Calculated properties

the gas-phase conversion of SiI2(CH3)2 to SiI3CH3 via protonolysis by HI with release of CH4 was studied in transition-state theory with Eckart tunneling on ωB97M-V//ωB97X-D3(BJ) (remark: this method missed its lab check on rates), where its log10 rate constant (cm3 molecule-1 s-1, 100 °C, high-P limit) equals -40.6, its log10 rate constant (cm3 molecule-1 s-1, 200 °C, high-P limit) equals -34.9, its log10 rate constant (cm3 molecule-1 s-1, 300 °C, high-P limit) equals -31.1 and its log10 rate constant (cm3 molecule-1 s-1, 400 °C, high-P limit) equals -28.5. Within rev-vdW-DF2, the decomposition of surface-bound CHCHNCH to surface-bound CHCHN and CH on aluminum-terminated NiAl(100) is found to have a N-C bond length in the transition state (breaking bond) of 2.16 angstrom, an absolute value of the transition-state imaginary frequency, frozen slab of 324 cm^-1, a q_Bader(ads) at the TS of -3.38 e and a ZPE correction to the forward barrier of -0.06 eV. La on Hf's site next to N on O's site in HfZrO4 [Pc] (polar orthorhombic phase, Hf and Zr in alternate (001) planes, charge 0, on the O site with 2 Hf at 2.12 to 2.24 Å and 2 Zr at 2.15 to 2.26 Å, atom: Hf with 6 O at 2.00 to 2.24 Å and 1 N at 2.14 Å, 2.1 Å from the defect) was studied in HSE06 ΔSCF on r2SCAN geometries (remark: such values missed their lab check, which had only other elements; the frozen core may make Hf's shifts 10 to 20% too large), where its Hf 4f core-level shift relative to the perfect crystal equals -0.30 eV. one Sc atom on free-standing monolayer 1H-MoTe2 with O in place of one Te of the upper face was studied in RPBE on r2SCAN+rVV10 geometries (remark: the same calculation in r2SCAN+rVV10 missed its lab check; the highest hop lies on one face, not in the crossing), where its saddle-point energy for permeation relative to the free atom equals -0.91 eV and its relative energy of the pass-through transition state (zero: adatom on pristine sheet) equals 0.28 eV. Within r2SCAN+rVV10//rev-vdW-DF2, Ru(acac)3 on the B-covered Ru(10-15) surface (B coverage 10.6 nm⁻²) (1.69 nm² cell, acac: acetylacetonate) (remark: the same calculation in rev-vdW-DF2 missed its lab check on clean surfaces; the surface itself rearranges; the program warned about an electronic state; the search may have missed a lower arrangement of the layer; the clean surface was searched harder than the layer; it binds differently on the clean surface) is found to have a change in adsorbate binding energy from the clean surface (positive = weakened, negative = strengthened) of 2.79 eV. One impact of a neutral 50 eV Ar atom on amorphous SiO2 with 2.1 OSiMe3 and 2.1 OH per nm² (incident along the normal, aimed at a point 0.1 Å from the highest Si atom, on a line that passes 1.55 Å from H 1.8 Å above the top and 1.67 Å from H 1.9 Å above the top, slab at 0 K, at the moment of the greatest force on the projectile) was studied in r2SCAN molecular dynamics (remark: one trajectory, not a mean; a learned potential made the glass), where its total force on the impinging particle equals 79.6 eV/Å, its nearest-neighbour projectile–Si separation dNN equals 1.37 angstrom and its depth of the projectile relative to the highest host atom (positive below, negative above) equals -1.19 angstrom. An O atom (bonded to 2 Ga and 1 Zn; 2.73 Å from the defect) at interstitial H (charge -1; as a hydroxyl; nearest metals Ga at 2.3 Å, Zn at 2.6 Å, Ga at 2.6 Å, In at 2.8 Å and Zn at 2.9 Å) in amorphous In-Ga-Zn oxide (In:Ga:Zn = 1:4:1) was studied in LAK on r2SCAN geometries (remark: such values missed their lab check; a learned potential made the glass; metals trap two of the electrons, and in HSE06 such forms are almost never as stable as charge +1; includes a lasting rearrangement of the glass), where its ¹⁷O quadrupolar coupling constant C_Q equals 5.30 MHz. A nearest-neighbor Mg_Al–Si_Al pair in theta-Al2O3 (charge +1, spin 1/2, on the Al site with 4 O at a mean 1.77 Å and the Al site with 6 O at a mean 1.93 Å, about C1 symmetry, nucleus: O with 3 Al at 1.77 to 1.90 Å, 3.09 Å from the atom with the most spin) was studied in HSE (remark: HSE06, which gave the structure, may spread the hole too far), where its Np↑ − Np↓ in the atom's PAW sphere equals 0.020 electrons. Within RPBE at r2SCAN's lattice, a nearest-neighbor C_O–Mg_Hf pair in HfO2 [Pca21, #29] (charge -1, at a 3-fold site of O, C1 symmetry, local vibrational mode: the only one, mainly a stretch of O-C) (remark: its lab check passed, but had no case like this) is found to have a harmonic vibrational frequency of 946 cm^-1. the solid phase of Se2Cl2 (molecular solid, P21/c, 4 f.u. per primitive cell) was studied in rev-vdW-DF2 (remark: this method missed its lab check on differences between like compounds; the crystal's bond lengths may be wrong, to judge by measurements), where its zero-point energy change on sublimation equals -1.7 kJ mol⁻¹. Within PBEsol ΔSCF on r2SCAN+rVV10 geometries, a C atom (bonded to 3 H and C; C-C 1.52 Å) of intact adsorbed Hf(OEt)4 on adsorbate-free Mo (110) facet (coverage 0.65 × 10¹⁴ cm⁻²) (remark: not checked against measurements; a charge-transfer final state, so the main line may lie higher) is found to have a core-level C 1s binding-energy shift (relative to C bonded to 3 H and C in gaseous Hf(OEt)4, 1.52 Å from its heavy neighbour, after adding the adsorbate-free surface's work function) of -0.88 eV. gaseous AsH2(SMe) (name: (methanethiolato)arsine) was studied in G0W0@ωB97X-D3(BJ)//ωB97X-D3(BJ), where its IE of occupied level 7, numbered from the top with degenerate levels merged equals 19.0 eV. A surface Ge atom (bonded to 3 Ge, and to O of the adsorbate; 0.7 Å below the adsorbate-free surface's top heavy atom) beside intact adsorbed CF3COOH on clean (100) surface of germanium with p(2×2) ordering of buckled dimers (coverage 0.78 × 10¹⁴ cm⁻²) was studied in r2SCAN+rVV10, where its shortest Ge–Ge bond length equals 2.45 angstrom, its longest Ge–Ge bond length equals 2.46 angstrom and its Ge(surface)-O(adsorbate) bond distance equals 1.89 angstrom. An O atom (neighbours Ga at 1.80 Å (which has 3 O), Ga at 1.93 Å (4 O), Ga at 1.99 Å (5 O); 2.01 Å from the defect) at an O vacancy holding one H (charge +1; as H on metal; the missing O was bonded to 3 Ga and 1 Zn; nearest metals Ga at 1.7 Å, Ga at 2.1 Å, Ga at 2.3 Å, Zn at 2.8 Å and Ga at 3.5 Å) in amorphous Ga-Zn-O with Ga:Zn = 5:1 was studied in LAK ΔSCF on r2SCAN geometries (remark: not checked against measurements; a learned potential made the glass; without the cell's charged background, about 0.2 eV higher per unit of positive charge), where its ΔBE(O 1s) relative to the O mean in the defect-free film equals 0.71 eV. An H atom (neighbours Zn at 1.62 Å (which has 3 O), In at 1.97 Å (6 O); nearest O at 2.52 and 2.67 Å) at an O vacancy holding one H (charge 0; as H on metal; the missing O was bonded to 2 In and 2 Zn; nearest metals In at 2.0 Å, Zn at 2.1 Å, Zn at 2.3 Å, In at 2.6 Å and Zn at 2.7 Å) in amorphous In-Zn-O with In:Zn = 1:3 was studied in r²SCAN (remark: a learned potential made the glass; it may ionize in a larger cell; this form is never the stable one in HSE06), where its l = 0 component of the spin population in the atom's PAW augmentation sphere equals 0.004 electrons. a single Mg adatom on Si(100)-(2×1), with one OH and one H on each dimer, and every OH on the same side of the row was studied in r2SCAN+rVV10 (remark: the adatom is only metastable, as it can react with the surface; may depend on the cell and k-mesh), where its adatom–O bond length (shortest) at the most stable site equals 2.04 angstrom, its zad − z_top(clean) at the lowest-energy site equals -0.75 angstrom and its magnitude of the adatom's Hirshfeld magnetic moment (spin only) at the lowest-energy site equals 0.51 μB. Within B3LYP-D4/C-PCM with 12 explicit outer waters, [Ca(C6H5O7)(OH)(H2O)3]²⁻(aq) (capped trigonal prismatic, singlet, ligand bound by 1 alcohol OH and 2 carboxyl O, protonated at coordinated alcohol O; ligand, in any protonation state: citrate) is found to have a mean bond length from Ca to the ligand's alcohol OH of 2.397 angstrom, a Ca–O(ligand carboxyl) bond distance (mean) of 2.439 angstrom, an average Ca–O distance to the hydroxo ligands of 2.309 angstrom, a d_avg(Ca–OH₂) of 2.480 angstrom, a number of hydrogen bonds accepted from the solute by outer-shell water molecules of 6 and a count of accepted hydrogen bonds from outer-sphere water of 10. Within r²SCAN, Ca-Mo co-doped m-HfO2 (P21/c), 3.12 cat% Ca and 3.12 cat% Mo (zero external stress, random alloy modelled by one Hf30CaMoO64 SQS) (remark: not checked against measurements) is found to have a total energy relative to the ferroelectric orthorhombic phase (Pca21) of -54.2 meV per formula unit. Within r2SCAN ΔSCF, a Hf atom (bonded to 6 O at 1.95 to 2.50 Å and 1 N at 2.31 Å; bonded to the added O; 2.4 Å into the amorphous HfO2 from the electrode's outer plane) at interstitial O (1.9 Å into the amorphous HfO2 from the electrode's outer plane) in a stack of amorphous HfO2 between TiN(001) electrodes (remark: atoms' shifts narrowly missed their lab check; one small model of the interface; the stack has a lower, rebuilt form; includes a wider rearrangement of the stack; atoms move off their sites; without the defect, a final state screened by an electron from the metal, up to 1 eV under the poorly screened one; a final state screened by an electron from the metal, up to 1 eV under the poorly screened one; the frozen core made Hf's shifts 21% too large in test molecules) is found to have a Hf 4f binding energy shift with respect to the same atom without the defect of 0.85 eV. Within r²SCAN, an O atom (bonded to 1 Ga and 3 Zn at 1.97 to 2.08 Å) in amorphous Ga-Zn-O with Ga:Zn = 1:2 (defect-free, melt-quenched sample 3) (remark: such values missed their lab check; a learned potential made the glass) is found to have a ¹⁷O quadrupolar coupling constant C_Q of 2.48 MHz and a quadrupole asymmetry parameter η of 0.83. Within HSE, Cd on Ga's site in luzonite Ga3AlAs4 [P-43m] (an ordered alloy) (remark: not checked against measurements) is found to have a highest thermodynamically stable charge state of 0.00 e and a minimum stable charge q_min of -1 e. Within HSE06 at r2SCAN's lattice, a nearest-neighbor N_P–O_P pair in zinc-blende GaP [F-43m, #216] (charge +1, Cs symmetry, local vibrational mode: the 2nd highest of 6) is found to have a harmonic wavenumber for a supercell of 64 lattice sites with single-k-point sampling of 473 cm^-1. An O atom (in F2HOTi; bonded to H and Ti, and to Ti of the surface; donating an H bond to O) of the adsorbed product of the step O-TiF3* + H2O → O-TiF2(OH)* + HF (earlier: TiF4 binds at O-H and loses F as HF) on (001)-oriented anatase TiO2 after surface hydroxylation (4.7 × 10¹⁴ terminal OH groups/cm²) (coverage 0.78 × 10¹⁴ cm⁻²) was studied in r2SCAN ΔSCF on r2SCAN+rVV10 geometries (remark: not checked against measurements; the real surface's full reconstruction is left out; the product may have lower forms), where its oxygen 1s core-electron binding energy shift (ΔCEBE) from O bonded to 2 H in gaseous H2O equals -3.17 eV, its O 1s binding-energy shift excluding final-state relaxation, relative to O coordinated to 2 H in gaseous H2O equals 0.66 eV and its O 1s core-level shift minus its initial-state part, relative to O bonded to 2 H in gas-phase H2O equals -3.83 eV. An H atom (of a hydroxyl; nearest O at 0.986 and 1.67 Å; its O has Zn at 2.00 Å (which has 4 O), Zn at 2.03 Å (4 O), Zn at 2.11 Å (4 O)) at interstitial H (charge -1; as a hydroxyl; nearest metals Zn at 2.4 Å, Zn at 2.5 Å, Zn at 2.5 Å, Ga at 2.5 Å and Zn at 2.9 Å) in amorphous mixed oxide of indium, gallium and zinc in the atomic proportions 1:1:2 was studied in LAK on r2SCAN geometries (remark: such values missed their lab check, which had only other elements; a learned potential made the glass; it may ionize in a larger cell; metals trap two of the electrons, and in HSE06 such forms are almost never as stable as charge +1), where its ²H quadrupole coupling constant C_Q equals 0.221 MHz and its quadrupole asymmetry parameter η equals 0.04.